When CsRbAsBr5 in Imm2 is calculated with DFT-HSE06 (remark: doubtful: it includes the strain energy of another functional's geometry), the energy of mixing from Cs2AsBr5 and Rb2AsBr5 in the I4mm structure is 2.162 meV/atom.